| Formula | Space group | System | Functional | Remark | Defect formation enthalpy ΔHf [eV] |
|---|---|---|---|---|---|
| ReS8Ta2W | Pmm2, No. 25 | neutral tantalum vacancy (site 2 of 2), 24-atom cell, from the pure elements | MACE-MPA-0 (machine-learned potential) | doubtful: it includes the strain energy of another functional's geometry | 5.03 |
| Mo2S8TaTi | Pmm2, No. 25 | neutral molybdenum vacancy (site 2 of 2), 24-atom cell, from the pure elements | DFT-r2SCAN | doubtful: it includes the strain energy of another functional's geometry | 5.59 |
| CaCuP | P63/mmc | neutral P vacancy, 24-atom cell, from the pure elements | r2SCAN+rVV10 | - | 4.34 |
| CuMg | P4mm, No. 99 | neutral copper vacancy (14-fold site), 24-atom cell, Cu-rich | DFT-PBEsol | - | 0.85 |